Computed values

SrPtSb (P-6m2), (0001) surface, ending in half a plane of Sr over PtSb
functional: r2SCAN+rVV10
directionally averaged tensile surface stress: -0.1 N/m

hcp Ag (P63/mmc), (10-10) surface, ending in Ag over Ag
functional: r²SCAN
directionally averaged tensile surface stress: 1.1 N/m

Ag<sub>2</sub>AuSiS<sub>4</sub> (I-42m), (110) surface plane, a half layer of Ag termination above S
functional: r²SCAN
directionally averaged tensile surface stress: 0.0 N/m

MnSnF<sub>4</sub> (P-1), (001) surface plane, Sn termination above 2 F
functional: r2SCAN+U
directionally averaged tensile surface stress: -0.3 N/m

SrIrIn<sub>4</sub> (Pmma), (100) surface plane, a half layer of In termination above In and SrIrIn
functional: r²SCAN
directionally averaged tensile surface stress: -0.1 N/m

BaPdSi (P2<sub>1</sub>3), (100) surface plane, Si termination above Ba
functional: r²SCAN
directionally averaged tensile surface stress: 0.6 N/m

LaRu2B2 (Fddd), (001) surface, ending in Ru over LaB2
functional: r²SCAN
directionally averaged tensile surface stress: 0.8 N/m

WNi<sub>4</sub>P<sub>16</sub> (C2/c), (10-1) surface plane, P termination above Ni and 3 P
functional: r²SCAN
directionally averaged tensile surface stress: 1.3 N/m

EuCuIn4 (Cmcm), (001) surface, ending in half a plane of EuCuIn over In
functional: r²SCAN
directionally averaged tensile surface stress: 0.6 N/m

Y<sub>5</sub>Fe<sub>2</sub>Te<sub>2</sub> (Cmcm), (010) surface plane, 2 Y termination above Fe
functional: r2SCAN+rVV10
directionally averaged tensile surface stress: 0.9 N/m

AsSe<sub>2</sub> (C2/m), (31-2) surface plane, Se termination above Se and Se
functional: r2SCAN+rVV10
directionally averaged tensile surface stress: -0.5 N/m

Co2Ge (Pnma), (001) surface, ending in Co over Ge
functional: r²SCAN
directionally averaged tensile surface stress: 2.6 N/m

Bi<sub>6</sub>IrO<sub>12</sub> (R-3), (11-20) surface plane, Bi termination above O and BiO
functional: r²SCAN
directionally averaged tensile surface stress: 0.4 N/m

V2O3(OH)2 (C2/m), (001) surface, ending in H over O
functional: r2SCAN+U+rVV10
directionally averaged tensile surface stress: -0.4 N/m

Ta<sub>3</sub>ZnN (Cmcm), (130) surface plane, Zn termination above Ta
functional: r²SCAN
directionally averaged tensile surface stress: 2.9 N/m

Fe<sub>2</sub>AuAl<sub>3</sub> (P4/mmm), (100) surface plane, a half layer of Al termination above Fe<sub>2</sub>Au
functional: r²SCAN
directionally averaged tensile surface stress: 2.7 N/m

CeSb (Fm-3m), (100) surface, ending in CeSb over CeSb
functional: r2SCAN+rVV10
directionally averaged tensile surface stress: 0.7 N/m

TiRh (P4/mmm), (001) surface, ending in half a plane of Rh over Ti
functional: r²SCAN
directionally averaged tensile surface stress: 1.3 N/m

Ga<sub>2</sub>AlAsSe<sub>3</sub> (Cm), (010) surface plane, Ga<sub>2</sub>AlAsSe<sub>3</sub> termination above Ga<sub>2</sub>AlAsSe<sub>3</sub>
functional: r2SCAN+rVV10
directionally averaged tensile surface stress: 0.2 N/m

InV2O5 (Cmcm), (001) surface, ending in half a plane of InO over O
functional: r²SCAN
directionally averaged tensile surface stress: 2.9 N/m

EuMgPb (Pnma), (100) surface, ending in Eu over Mg
functional: r²SCAN
directionally averaged tensile surface stress: 0.4 N/m

AgRuO<sub>4</sub> (I4<sub>1</sub>/a), (103) surface plane, AgO termination above O
functional: r²SCAN
directionally averaged tensile surface stress: 0.3 N/m

La4C2Br5 (Immm), (001) surface, ending in LaBr2 over C
functional: r2SCAN+rVV10
directionally averaged tensile surface stress: -0.2 N/m

BaPdTe (P63/mmc), (10-11) surface, ending in half a plane of Ba over Pd
functional: r2SCAN+rVV10
directionally averaged tensile surface stress: -0.4 N/m